Au3Cu [P6_3/mmc]; BEEF-vdW (remark: doubtful: it includes the strain energy of another functional's geometry); ΔH_mix from the P63/mmc end members Cu and Au -12.33 meV atom⁻¹